First-principles data

CuCl adsorbed on Al-terminated θ-CuAl2(001) precovered with 15.7 Al per nm², simulation cell of 1.46 nm² in the surface plane; optB88-vdW//rev-vdW-DF2 (remark: the same calculation in rev-vdW-DF2 missed its lab check on clean surfaces; the surface itself rearranges; an adsorbed state may be short-lived; it may split as it lands); adsorption energy (negative if bound) -3.54 eV
aqueous conversion of [Cu(OH)(H2O)5]⁺ (octahedral, doublet) to [Cu(OH)(H2O)4]⁺ (square pyramidal, doublet), atom balance closed with H2O(liq); PBE0-D3(BJ)/SMD//B3LYP-D4 with no outer waters (remark: not checked against measurements); standard Gibbs energy change at 25 °C -1.6 kJ/mol
baddeleyite-type hafnium dioxide, interstitial cobalt atom, μ_tot(q = +2) = 1 μB, μ_tot(q = +1) = 2 μB; HSE06 (remark: a lower electronic state was found; such values missed their lab check); relaxation energy (charge +2, from the geometry of charge +1) 1.33 eV; Huang Rhys factor (charge +2, from the geometry of charge +1) 26; effective phonon energy (charge +2, along the +2/+1 configuration coordinate) 47 meV; relaxation energy (charge +1, from the geometry of charge +2) 1.32 eV; Huang Rhys factor (charge +1, from the geometry of charge +2) 28; effective phonon energy (charge +1, along the +2/+1 configuration coordinate) 42 meV
symmetric [010] tilt grain boundary on the (401) plane in rutile TiO2; PBEsol (remark: not checked against measurements; may depend on the cell's size; a lower structure may exist; the boundary is a wide layer); grain boundary energy 0.960 J/m²
HCOOH* → CHOH* + O* on Mo(110) with 6.2 × 10¹⁴ O atoms/cm² present beforehand, simulation cell of 1.12 nm² in the surface plane; harmonic transition-state theory on RPBE//rev-vdW-DF2 (remark: the barrier may be too high, as the path starts above the reactants' lowest state); log10 of the backward rate constant in s⁻¹ (300 °C, per site at unit coverages) 3.0
amorphous SiO2 surface with an OH density of 4.1 nm⁻², reaction O-[C3H9Si]* + AlMe3 → O-AlMe2* + [C3H9Si]Me (AlMe3 = trimethylaluminium) at a full inhibitor layer of (dimethylamino)trimethylsilane (bound by SiMe3(NMe2) + H* → SiC3H9* + C2H7N; 2.8 per nm²), lateral cell area: 1.45 nm²; r²SCAN+rVV10 (remark: not checked against measurements; one patch of a glass that a learned potential made; the slab has a lower form); transition-state energy (relative to the separated reactants) 1.15 eV; activation barrier (from the adsorbed state) 1.71 eV; reaction energy (from the separated reactants to the adsorbed products) -0.87 eV; reaction energy (from the separated reactants to the separated products) -0.59 eV
gas-phase reaction CoCp(CO)(NCMe) → CoCp(CO) + MeCN, NCMe: acetonitrile; PBE0-D3(BJ) (remark: this method missed its lab check; a ground state's spin is unsure); bond dissociation enthalpy at 298 K 44.8 kJ/mol; reaction entropy at 298 K and 1 bar 153 J/(mol K)
gaseous NbF4(OH); PBE0-D3(BJ); shortest Nb-F distance (centre to ligand) 1.842 Å; longest Nb-F distance (centre to ligand) 1.878 Å; Nb-O distance (centre to ligand) 1.862 Å; intrinsic atomic orbital charge on the central Nb 2.14 e; Bader charge on the central Nb 3.08 e
aqueous reaction between the HF2⁻ anion and Ge(OH)3-Cl that breaks the Ge–Cl bond, 1 M etchant, 3 more waters treated explicitly, associative channel; PBE0-D3(BJ)/SMD//B3LYP-D4 (remark: this method missed its lab check); Gibbs energy barrier at 25 °C (largest rise from the reactants or any minimum reached first) 22.3 kJ/mol; log10 of the Eyring rate per bond in s⁻¹ (25 °C, 1 mol/L of etchant) 8.9
the gas-phase dissociative ionization e⁻ + GeMeBr3 → GeBr3 + CH3⁺ + 2 e⁻; ωB97M-V//ωB97X-D3(BJ) (remark: not checked against measurements); thermochemical threshold energy at 0 K 12.91 eV
InP (F-43m), slip by 1/6[11-2] on (111), in the glide set, under 2% tensile biaxial strain in the plane; r2SCAN; slip vector length 2.460 Å
(2×2)-O/Ru(0001) (0.25 ML, hcp hollow), Cl atom (bonded to 3 Ru of the surface) of reacted TiCl4 (split into Cl3Ti (on O and Ru) and Cl (on Ru)), coverage = 0.99/nm2; RPBE ΔSCF on r²SCAN+rVV10 geometries (remark: not checked against measurements; other products may be lower); core-level Cl 2p3/2 binding-energy shift (relative to Cl bonded to Ti in gaseous TiCl4, after adding the adsorbate-free surface's work function) -2.06 eV